DFT results

compound & space group & theory & result \\
\hline
B2 iron monosilicide & - & HISS & density of states within about 0.2 eV of the Fermi level 0.042 states/eV per atom \\
BiSbGeO5 & Cm & PBEsol & shear modulus (Hill average) 39.28 GPa; Young's modulus (Hill average) 97.32 GPa; highest zone-centre vibration of the computed cell 839.1 cm⁻¹; energy of mixing from Bi2GeO5 and Sb2GeO5 in the Cmc21 structure 4.333 meV/atom; Poisson's ratio (Hill average) 0.239; longitudinal speed of sound in a polycrystal 4.044 km/s \\